Relaxed structures from a DFT study of the etch step (*Ge)GeF3 + H(g) → *Ge• + GeHF3(g) (H• breaking the last Ge-Ge back bond) on Ge(111), with one H on each top Ge atom

They can include metastable forms and reference structures, such as a clean host or a free molecule. Learned potentials proposed many of the starting structures, and made any amorphous part.

A slab (F3Ge55H18), relaxed in r2SCAN+rVV10 with the first 27 atoms held:
76
Lattice="11.9997 0 0 -5.9999 10.3921 0 0 0 27.5" pbc="T T F"
H 0 0 6
H 4 0 6
H 8 0 6
H -2 3.464 6
H 2 3.464 6
H 6 3.464 6
H -4 6.928 6
H 0 6.928 6
H 4 6.928 6
Ge 0 0 7.541
Ge 4 0 7.541
Ge 8 0 7.541
Ge -2 3.464 7.541
Ge 2 3.464 7.541
Ge 6 3.464 7.541
Ge -4 6.928 7.541
Ge 0 6.928 7.541
Ge 4 6.928 7.541
Ge 0 2.309 8.358
Ge 4 2.309 8.358
Ge 8 2.309 8.358
Ge -2 5.773 8.358
Ge 2 5.773 8.358
Ge 6 5.773 8.358
Ge -4 9.237 8.358
Ge 0 9.237 8.358
Ge 4 9.237 8.358
Ge 0.008 2.31 10.793
Ge 4.009 2.303 10.786
Ge 8.009 2.309 10.793
Ge -1.991 5.767 10.791
Ge 2.013 5.766 10.796
Ge 6.004 5.766 10.795
Ge -3.998 9.231 10.785
Ge 0.016 9.231 10.786
Ge 4.009 9.223 10.797
Ge 1.998 1.155 11.621
Ge 5.998 1.154 11.621
Ge 9.998 1.152 11.626
Ge 0 4.625 11.643
Ge 3.998 4.609 11.642
Ge 7.997 4.625 11.641
Ge -2.002 8.09 11.603
Ge 1.995 8.08 11.646
Ge 6.002 8.081 11.645
Ge -1.987 8.068 14.023
Ge 10.012 1.14 14.061
Ge 2.012 1.169 14.052
Ge 6.013 1.168 14.052
Ge 0.021 4.62 14.084
Ge 4.013 4.638 14.075
Ge 8.005 4.62 14.08
Ge 2.022 8.046 14.085
Ge 6.001 8.045 14.083
Ge -1.997 3.462 14.846
Ge -5.987 10.378 14.836
Ge -1.997 10.386 14.817
Ge 1.992 10.379 14.835
Ge 2.01 3.475 14.885
Ge 5.996 3.475 14.881
Ge -3.984 6.939 14.875
Ge -0.011 6.939 14.877
Ge 4.001 6.937 14.953
H 0.009 0.008 16.375
H 7.995 0.009 16.374
H 1.976 3.414 16.411
H 6.035 3.42 16.407
H 10.002 3.447 16.385
H -3.888 6.968 16.4
H -0.111 6.971 16.402
H -1.997 10.376 16.356
F 2.163 6.162 17.033
F 5.832 6.205 17.067
Ge 3.996 6.238 17.295
F 4.012 4.499 17.502
H 3.973 7.029 18.592
